Compound & Space group & System & Method & Remark & Result \\
\hline
Ba$_{3}$Sr$_{3}$As$_{2}$PBr$_{3}$ & Cm, no. 8 & - & PET-MAD-S 1.6 (machine-learned potential) & - & bulk modulus 28 GPa \\
CrFeCoPb & F$\bar{4}$3m, no. 216 & - & RPA@PBEsol & doubtful: it includes the strain energy of another functional's geometry & formation energy per atom 0.44 eV atom⁻¹ \\
TiPtSi & F$\bar{4}$3m, no. 216 & under biaxial strain of -0.5% in the (001) plane & r²SCAN & without LO-TO splitting & highest phonon wavenumber at q = 0 (without LO–TO splitting) 300 cm-1 \\
rutile germanium(IV) oxide & P4$_{2}$/mnm, no. 136 & shear strain of +3% between the [001] and [110] directions & vdW-DF-C09 & - & E(ε) − E(0) 3.558 meV/atom; tangential stress 3.858 GPa \\